Simulation summary

AM05 predicts that HgSe7TeZn7 (No. 156) (uniaxially strained by +2% along [0001], zero transverse strain) has a computed minimum direct band gap of 0.154 eV.

HISS gives CsSe2Sm (No. 166) a volume of 35 Å³/atom.

r2SCAN predicts that CoV5 (No. 65) has a volume of 13 Å³/atom.

SevenNet-l3i5 (machine-learned potential) predicts that Au7V (No. 139) has a bulk modulus K of 135 GPa.

r2SCAN gives Cu2HgO4Si (No. 31) (-1.5% [010] uniaxial strain) a longest Cu–X distance (X = first-shell neighbor) of 2.188 Å and a mean lateral strain ε_lat of 0.420 %.

PBEsol predicts that HfNb2CrC4 (C2/m) has a formation energy from the elements of -0.5 eV/atom.

optB88-vdW predicts that orthorhombic Cu3Ge (-2% [100] uniaxial strain) has a computed energy gap of 0.0 eV.

HSE06 gives Al4As3Sb (No. 160) (+1% [0001] uniaxial strain) a volume of 25 Å³/atom.

r2SCAN gives CdCrPt2 (No. 123) (+1.2% [110] uniaxial strain) a volume of 16 Å³/atom.

PET-OMat-S (machine-learned potential) predicts that Hf2Ni4ZnGa (P-3m1) has a G_H of 61.92 GPa, a Young's modulus (Voigt–Reuss–Hill average) of 164.3 GPa, an elastic stiffness constant C11 of 247.0 GPa, an elastic stiffness constant C12 of 126.7 GPa, an elastic stiffness constant C13 of 105.5 GPa and an elastic stiffness constant C33 of 254.4 GPa.

PBEsol gives K4NbO12Ta3 (No. 229) (biaxial ε_∥ = +1%, (111) plane) a volume of 13 Å³/atom.

HSE06 predicts that Ag3OPSe3 (No. 8) has a computed energy gap of 1.2 eV.

vdW-DF-cx predicts that Ge2Ta (No. 70) has an electronic DOS in a window of about ±0.4 eV centered on the Fermi energy of 0.432 states/eV per atom.

r2SCAN gives NaLi3Nb4O12 (Im-3m) a volume of 12 Å³/atom.

PET-MAD-S 1.6 (machine-learned potential) predicts that Sc3In2N5 (Immm) has a volume of 12 Å³/atom.

mTASK gives AgIn2LiSe4 (No. 39) a computed energy gap of 0.8 eV.